First-principles data

Mn5(HPO4)2(PO4)2·4H2O (C2/c); r2SCAN+U; electron occupation of the 3d subshell per manganese atom 5.2; centre of gravity of the occupied Mn 3d states with respect to the top of the valence band -2.19 eV; electron occupation of the 1s subshell per hydrogen atom 0.4; centre of gravity of the occupied H 1s states with respect to the top of the valence band -8.71 eV; electron occupation of the 3p subshell per phosphorus atom 1.1; centre of gravity of the occupied P 3p states with respect to the top of the valence band -6.32 eV
Rb3SmY2S6 (C2/m, no. 12); HSE06 (remark: 4f levels left out); theoretical band-gap energy 3.22 eV
YCuGa5 (P4/mmm, no. 123); r2SCAN; partial DOS of Y 4d states at EF per eV and Y atom 0.40; partial DOS of Cu 3d states at EF per eV and Cu atom 0.14; partial DOS of Ga 4s states at EF per eV and Ga atom 0.094; partial DOS of Ga 4p states at EF per eV and Ga atom 0.26
BaNp2F8 (C2/m, no. 12); HSE06; theoretical minimum direct band gap 3.85 eV